DFT results

According to rVV10, a 2D sheet of TlGeF₂Br (#11) (1 layer) (remark: doubtful: the cell may not be fully relaxed) has an E_vac − E_CBM of 2.99 eV.